Task: estimate the rev-vdW-DF2 result for Rh(cod) adsorbed on Rh(111) precovered with 4.0 N per nm² (1.01 nm² cell, cod: 1,5-cyclooctadiene).
Answer: Bader net charge Q_ads 0.51 e, adsorption-induced work function change -1.38 eV and maximum harmonic vibrational wavenumber of the adsorbate 3042 1/cm

Q: What does ωB97M-V//ωB97X-D3(BJ) give for the gas-phase reaction MoCl5 + Si(NH2)(OSiH3)3 → Mo(NH2)Cl4 + SiCl(OSiH3)3 (second reactant: a molecular model of an amino group on oxide; surface modeled: silicon oxynitride) (remark: not checked against measurements)?
A: The doublet TS enthalpy relative to isolated reactants (T = 298 K) is -0.9 kJ/mol.

Q: What does r²SCAN+rVV10 give for Ta(NMe2)5 adsorbed on TiN(111), with a full layer of NH in the places of the next N (adsorbed without dissociation, 0.68/nm²) (remark: an idealized termination)?
A: The sum of the net atomic Bader charges over the adsorbate is -0.01 e and the work function change upon adsorption is -0.17 eV.

Q: What does ωB97X-D3(BJ) give for gaseous Ti(OMe)4⁺ (doublet, cation of: tetramethoxotitanium)?
A: The Ti partial atomic charge (Hirshfeld) is 0.73 e, the lowest charge on any coordinated methoxy group from Hirshfeld population analysis is -0.05 e, the maximum methoxo ligand charge (Hirshfeld) is 0.36 e, the Hirshfeld spin population on the Ti atom is -0.01, the minimum Hirshfeld spin on an individual OCH₃ fragment is 0.01 and the maximum Hirshfeld spin population on a single methoxide ligand is 0.95.